Simulation summary

baddeleyite (zirconium(IV) oxide), Sc_{Zr}-Va_{O} pair, charge +2, spin 1/2, on the O site with 3 Zr at a mean 2.09 Å, about C1 symmetry, nucleus: Zr with 7 O at 2.03 to 2.27 Å, 2.22 Å from the atom with the most spin by r²SCAN on HSE06 geometries (remark: the isotropic part lacks core polarization; in a test radical the isotropic part was over 25% off the all-electron value) => ⁹¹Zr dipolar hyperfine term T (A∥ = a_iso + 2T) -0.49 MHz